1. Li3CmSe3 in R-3: r2SCAN effective mass of holes in the a–b plane 2.2 m₀, c-axis hole mass mh,c 0.50 m₀
2. NaGa(SeO4)2 in C2/m: r2SCAN effective mass of holes in the b direction 1.4 m₀, effective hole mass 18° away from the [10−1] direction 1.8 m₀, effective hole mass 11° away from the [101] direction 19 m₀
3. Cs2NaMnO4 in P2_1/m: r²SCAN+U effective mass of holes in the b direction 3.1 m₀, effective hole mass 4° away from the [10−1] direction 16 m₀, effective hole mass 14° away from the [101] direction 29 m₀
4. Au3PoO6 in C2/m: r2SCAN effective mass of holes in the b direction 0.32 m₀, effective hole mass 19° away from the [101] direction 0.79 m₀, effective hole mass 21° away from the [10−1] direction 4.9 m₀